Task: estimate the r2SCAN with HSE06 band edges result for the O self-interstitial (O_{i}) in Na3Cd2AsO6 (C2/m).
Answer: trap level E_t − E_v (1+/0) 1.01 eV, trap depth E_c − E_t (1+/0) 1.96 eV, trap level E_t − E_v (0/1−) 2.69 eV and trap depth E_c − E_t (0/1−) 0.28 eV

Task: estimate the r2SCAN with HSE06 band edges result for a Pd vacancy (V_{Pd}) in PdP2 (C2/c) (growth conditions giving the lowest defect formation energy) (remark: further charges may be stable).
Answer: E_f(q = 0, E_F = E_VBM) 2.87 eV, E_f(q = -1, E_F = E_VBM) 3.02 eV and E_f(q = -2, E_F = E_VBM) 3.49 eV

Task: estimate the r2SCAN result for a neutral B vacancy in Sc7BCl12 (R3) (B-rich).
Answer: ΔE_f 2.96 eV

Q: What does HSE06 give for the (010) face of Ga4GeS7 (Pc) (outermost layer GaS, subsurface Ge, from the bulk band edges)?
A: The EA is 3.30 eV.

Q: What does r2SCAN give for the (01-12) face of Sr3Nb2O8 (R-3m) (outermost layer O, subsurface SrO)?
A: The shift of the outer O atoms toward the vacuum, relative to the slab midplane is 0.25 angstrom.

Q: What does r2SCAN+U give for the (110) face of Na5MnO4 (Pmn21) (outermost layer Na, subsurface Na and O, from the bulk band edges)?
A: The VBM depth below vacuum is 1.89 eV.

Task: estimate the RPA+ on HSE06's orbitals result for interstitial Mo diffusion in GaAs (zinc-blende, +2 charge state, unpaired electrons: 2) (remark: If the spin changes on the way, to 4 unpaired electrons, the barrier in r2SCAN could be as low as 1.17 eV; If the spin changes on the way, to 4 unpaired electrons, the barrier in HSE06 could be as low as 1.20 eV).
Answer: migration energy for three-dimensional diffusion 1.69 eV

Q: What does HSE06 give for Mn incorporated on the Cu sublattice (Mn_{Cu}) in Y3CuGeS7 (P63)?
A: The trap level E_t − E_v (2+/1+) is 0.05 eV, the trap depth E_c − E_t (2+/1+) is 2.81 eV, the trap level E_t − E_v (1+/3−) is 2.42 eV and the trap depth E_c − E_t (1+/3−) is 0.44 eV.

Task: estimate the r2SCAN result for the (010) face of orthorhombic CdP2 (outermost layer P, subsurface Cd, from the bulk band edges).
Answer: VBM depth below vacuum 5.20 eV

Task: estimate the r2SCAN with HSE06 band edges result for Cl on O's site in CdZn4O5 (I-4m2) (site 4f at 0 0.5 0.06).
Answer: trap level E_t − E_v (1+/0) 1.86 eV and trap depth E_c − E_t (1+/0) 0.02 eV

Task: estimate the HSE06 result for W incorporated on the Ta sublattice (W_{Ta}) in KNaSmTaO5 (P4/nmm) (remark: 4f levels left out).
Answer: trap level E_t − E_v (1+/0) 3.72 eV, trap depth E_c − E_t (1+/0) 1.36 eV, trap level E_t − E_v (0/1−) 5.05 eV and trap depth E_c − E_t (0/1−) 0.03 eV

Task: estimate the HSE06 result for N at an interstitial site next to Ta incorporated on the Hf sublattice (N_{i}–Ta_{Hf}) in monoclinic HfO2 (P21/c) (remark: Ta_Hf–N_i can rearrange into a lower defect; N_i(-3) can rearrange into a lower defect; the host may rearrange around N_i(-3); N_i can rearrange into a lower defect).
Answer: binding energy of the complex (positive means attraction) for E_F at the CBM -0.11 eV